r2SCAN with HSE06 band edges run on ordered inverse spinel Zn2SnO4 (P4122), substitutional Al impurity at the Sn site (remark: may be too deep; the host's gap may be too narrow; the carriers probably lie mostly on the host's atoms; this method missed its lab check) finished: acceptor ionization energy (0/-) = 1.26 eV, (0/-) acceptor level below the conduction band = 2.01 eV
hybrid DFT (HSE06) run on MgZn3Se4 (P-43m), Si on Mg's site, an ordered alloy (remark: the host's gap may be too narrow) finished: (2+/0) transition level above the valence band = 1.98 eV, (2+/0) transition level below the conduction band = 0.66 eV
DD-r2SCAN run on wurtzite AlN, Ca-vacancy pair (Ca_Al–V_Al), total spin moment of 2 μB in the +2 charge state and 1 μB in the +1 charge state (remark: the same atoms are lower as another defect) finished: (2+/+) double donor level above the valence band = 1.28 eV, (2+/+) double donor level below the conduction band = 5.37 eV
r2SCAN with HSE06 band edges run on CuAu-ordered Ga0.5Al0.5As, substitutional Nb impurity at the Al site, chemically ordered alloy (remark: less sure for a partly filled d or f shell) finished: (+/0) donor level above the valence band = 0.58 eV, donor ionization energy (+/0) = 1.27 eV
hybrid DFT (HSE06) run on monoclinic ZrO2 (P21/c), substitutional Sr impurity at the Zr site, total spin moment of 0 μB in the 0 charge state and 1 μB in the -1 charge state, with a metastable structure in the 0 charge state (remark: one charge is never the lowest (negative U)) finished: acceptor ionization energy (0/-) = 1.36 eV, (0/-) acceptor level below the conduction band = 3.93 eV
hybrid DFT (HSE06) run on ordered AlSb0.75As0.25 (P-43m), substitutional Na impurity at the Al site, chemically ordered alloy (remark: spin-orbit coupling matters here, and is left out) finished: (-/2-) double acceptor level above the valence band = 0.66 eV, (-/2-) double acceptor level below the conduction band = 0.77 eV
G₀W₀@r2SCAN + r2SCAN relaxation energies run on ordered In0.25Al0.75As (P-43m), substitutional Ir impurity at the Al site, chemically ordered alloy (remark: spin-orbit coupling matters here, and is left out; less sure for a partly filled d or f shell; not converged with the cell's size; not checked against measurements) finished: acceptor ionization energy (0/-) = 1.59 eV
G₀W₀@r2SCAN + r2SCAN relaxation energies run on ordered Mg0.5Zn0.5O (Pmc21), substitutional B impurity at the O site, ordered alloy structure, 2a position with a local environment of 2 Mg and 2 Zn, site–neighbour distances averaging 1.98 Å (remark: the host's gap may be too narrow; not converged with the cell's size; not checked against measurements) finished: (2+/+) double donor level above the valence band = 3.35 eV
hybrid DFT (HSE06) run on HfZrO4 (Pc), Sc on Hf's site next to Y on Hf's site, an ordered alloy, in its lowest form at each charge (remark: the pair may not be bound; its two charges lie on unlike sites or axes; not checked against measurements) finished: (0/2-) transition level above the valence band = 1.01 eV, pressure derivative of the (0/-2) level position above the valence-band maximum = -12 meV/GPa, pressure coefficient of the energy separation from the (0/-2) level up to the CBM = 23 meV/GPa
DD-RSH-CAM run on zinc-blende GaP, Au at an interstitial site (remark: a lower state may be missing; spin-orbit coupling matters here, and is left out; less sure for a partly filled d or f shell; this method missed its lab check) finished: (+/-) transition level above the valence band = 1.61 eV, (+/-) transition level below the conduction band = 0.70 eV
r2SCAN with HSE06 band edges run on orthorhombic YF3 (Pnma), interstitial P (remark: a lower state may be missing; a charge may not be stable; an unsure finite-size correction; the carriers may be the host's own; the host's gap may be too narrow) finished: (4-/5-) transition level above the valence band = 9.99 eV, (4-/5-) transition level below the conduction band = 0.26 eV
r2SCAN with HSE06 band edges run on ordered In0.25Al0.75P (P-43m), substitutional Cd impurity at the In site, chemically ordered alloy (remark: may be too deep; the host's gap may be too narrow; only probably shallow; this method missed its lab check) finished: acceptor ionization energy (0/-) = 0.24 eV, (0/-) acceptor level below the conduction band = 2.16 eV
DD-RSH-CAM run on zinc-blende CdTe, substitutional F impurity at the Te site (remark: spin-orbit coupling matters here, and is left out; this method missed its lab check) finished: (+/-) transition level above the valence band = 1.51 eV, (+/-) transition level below the conduction band = 0.45 eV
DD-r2SCAN run on beta-Si3N4, Al-Al pair (Al_Si–Al_Si), lowest-energy configuration for each charge state (remark: the pair may not be bound; its two charges lie on unlike sites or axes; not checked against measurements) finished: (-/2-) double acceptor level above the valence band = 2.20 eV, pressure derivative of the (-1/-2) level position above the valence-band maximum = 0 meV/GPa, pressure coefficient of the energy separation from the (-1/-2) level up to the CBM = 14 meV/GPa
G₀W₀@r2SCAN + r2SCAN relaxation energies run on ordered AlSb0.125As0.875 (F-43m), Ru at an interstitial site, chemically ordered alloy (remark: a lower state may be missing; less sure for a partly filled d or f shell; not converged with the cell's size; not checked against measurements) finished: (2+/+) double donor level above the valence band = 0.59 eV
hybrid DFT (HSE06) run on zinc-blende GaAs (F-43m), Nb on Ga's site, net spin 1 μB at charge +1 and 2 μB at charge 0 finished: (+/0) donor level above the valence band = 0.26 eV, donor ionization energy (+/0) = 1.08 eV
DD-r2SCAN run on C-type Y2O3, Al-N pair (Al_Y–N_O), lowest-energy configuration for each charge state (remark: not checked against measurements) finished: acceptor ionization energy (0/-) = 3.66 eV, pressure derivative of the (0/-1) level position above the valence-band maximum = 2 meV/GPa, pressure coefficient of the energy separation from the (0/-1) level up to the CBM = 28 meV/GPa
DD-RSH-CAM run on alpha-As2Te3 (C2/m), Nb on As's site, on the 4i site with 6 Te neighbours at a mean 2.87 Å (remark: spin-orbit coupling matters here, and is left out; less sure for a partly filled d or f shell; a charge may not be stable; this method missed its lab check) finished: (2+/+) double donor level above the valence band = 0.19 eV, (2+/+) double donor level below the conduction band = 0.41 eV
r2SCAN+rVV10 on r2SCAN geometries run on an extra W atom in organosilicate glass (SiCOH) with one methyl group to three Si, mean over cells' lowest sites (remark: not checked against measurements; the glass is a bond-switching model) finished: (2+/+) double donor level above the valence band = 1.74 eV, (+/0) donor level above the valence band = 2.67 eV
r2SCAN+rVV10 with HSE06 band edges run on stibnite Sb2S3, substitutional Bi impurity at the Sb site, 4c site, 6-fold coordinated by sulfur, average site–S distance 2.84 Å (remark: spin-orbit coupling matters here, and is left out; a lower state may be missing; a charge may not be stable; the carriers may be the host's own) finished: (0/2-) transition level above the valence band = 1.64 eV, (0/2-) transition level below the conduction band = 0.19 eV
DD-r2SCAN run on alpha-Al2O3 (R-3c), substitutional C impurity at the Al site, total spin moment of 0 μB in the +1 charge state and 1 μB in the 0 charge state finished: (+/0) donor level above the valence band = 5.69 eV, donor ionization energy (+/0) = 4.46 eV
r2SCAN with HSE06 band edges + a polaron self-interaction correction run on zircon (ZrSiO4), substitutional Ca impurity at the Si site (remark: the host's gap may be too narrow; the carriers probably lie mostly on the host's atoms) finished: (-/2-) double acceptor level above the valence band = 2.34 eV, (-/2-) double acceptor level below the conduction band = 4.11 eV
r2SCAN+rVV10 with HSE06 band edges run on ordered Mg0.75Cd0.25Te (P-43m), substitutional As impurity at the Mg site, chemically ordered alloy (remark: spin-orbit coupling matters here, and is left out; a charge may not be stable; the host's gap may be too narrow) finished: (-/2-) double acceptor level above the valence band = 2.69 eV, (-/2-) double acceptor level below the conduction band = 0.06 eV
DD-RSH-CAM run on HfO2 (Pca21), substitutional Re impurity at the Hf site (remark: spin-orbit coupling matters here, and is left out; less sure for a partly filled d or f shell; an unsure finite-size correction) finished: (3-/5-) transition level above the valence band = 5.94 eV, (3-/5-) transition level below the conduction band = 1.19 eV
PBEsol on r2SCAN geometries run on interstitial La atom in borosilicate glass with a B:Si ratio of 4:15, most stable site in each amorphous cell, cell-averaged (remark: not checked against measurements; the glass is a bond-switching model) finished: (3+/+) transition level above the valence band = 1.85 eV, (+/0) donor level above the valence band = 4.37 eV
hybrid DFT (HSE06) run on O interstitial in 2:3:1 (In:Ga:Zn) amorphous In-Ga-Zn oxide, site adopting a peroxide structure at charge 0, where one O sits 1.90 Å from Ga and 2.16 Å from In, and the other 1.94 Å from Ga and 2.18 Å from Zn (remark: a learned potential made the glass; not checked against measurements, and a related check on crystals missed; one site in one model; includes a lasting rearrangement of the glass) finished: (0/2-) transition level above the valence band = 1.22 eV
DD-r2SCAN run on diamond cubic Si (Fd-3m), Bi on Si's site next to Sb on Si's site, net spin 0 μB at charge +2 and 1 μB at charge +1 (remark: the pair isn't bound at some charges) finished: (2+/+) double donor level above the valence band = 0.73 eV, (2+/+) double donor level below the conduction band = 0.42 eV
DD-r2SCAN run on bixbyite In2O3 (Ia-3), Mn on In's site, on the In site with 6 O neighbours at a mean 2.18 Å, net spin 3 μB at charge +1 and 4 μB at charge 0, in a metastable form at charge 0 finished: (+/0) donor level above the valence band = 2.20 eV, donor ionization energy (+/0) = 1.32 eV
r2SCAN+rVV10+SOC run on an adatom of Sc on free-standing monolayer 2H-MoSe2 (remark: such values missed their lab check) finished: (2+/+) double donor level above the valence band = -0.04 eV, (2+/+) double donor level below the conduction band = 1.50 eV, absolute (+2/+1) transition level (vacuum level = 0) = -5.52 eV
r2SCAN with HSE06 band edges run on ordered Ga0.125Al0.875N (Cm), substitutional Re impurity at the Ga site, chemically ordered alloy (remark: spin-orbit coupling matters here, and is left out; less sure for a partly filled d or f shell; the host's gap may be too narrow) finished: (2+/+) double donor level above the valence band = 2.42 eV, (2+/+) double donor level below the conduction band = 2.81 eV, (+/0) donor level above the valence band = 3.24 eV, donor ionization energy (+/0) = 1.99 eV, acceptor ionization energy (0/-) = 4.31 eV, (0/-) acceptor level below the conduction band = 0.92 eV
DFT (r2SCAN) run on sphalerite (ZnS), substitutional Ge impurity at the Zn site, total spin moment of 1 μB in the +1 charge state and 0 μB in the 0 charge state (remark: this method missed its lab check) finished: (+/0) donor level above the valence band = 1.21 eV, donor ionization energy (+/0) = 1.50 eV
HSE06 + a hydrogenic model with r2SCAN's band mass run on ordered In0.5Al0.5P (P-4m2), substitutional C impurity at the P site (remark: not checked against measurements) finished: acceptor ionization energy (0/-) = 0.06 eV, (0/-) acceptor level below the conduction band = 2.21 eV